Simulation summary

GaSr₂GeP in P2₁/m, #11 by r2SCAN+rVV10 => magnetic moment per atom 0.00 μ_B/atom
Rh₂ErSi₂ in I4/mmm, #139 by r2SCAN meta-GGA (remark: 4f moments left out) => magnetic moment per atom 0.00 μ_B/atom
AlCoFeTi in F4̄3m, #216 by r2SCAN meta-GGA => magnetic moment per atom 0.00 μ_B/atom
PbTb₂N in P6₃/mmc, #194 by r2SCAN meta-GGA (remark: 4f moments left out) => magnetic moment per atom 0.00 μ_B/atom
CdMgSe₂ in P4̄m2, #115 by r2SCAN meta-GGA => magnetic moment per atom 0.00 μ_B/atom
SnCsS₃ in P1̄, #2 by HSE06 hybrid DFT => magnetic moment per atom 0.00 μ_B/atom
Ta₂NaSe₄ in Imm2, #44 by r2SCAN meta-GGA => magnetic moment per atom 0.00 μ_B/atom
BiAl₂P in I4̄2d, #122 by r2SCAN+rVV10 => magnetic moment per atom 0.00 μ_B/atom
stannite ZnCu₂GeS₄ in I4̄2m, #121 by HSE06 hybrid DFT => magnetic moment per atom 0.00 μ_B/atom
O-form P₂O₅ by r2SCAN meta-GGA => magnetic moment per atom 0.00 μ_B/atom
ScCdKTe₃ in Cmcm, #63 by r2SCAN+rVV10 => magnetic moment per atom 0.00 μ_B/atom
Ni₄ZnO₅ in C2/m, #12 by r2SCAN+U => magnetic moment per atom 0.00 μ_B/atom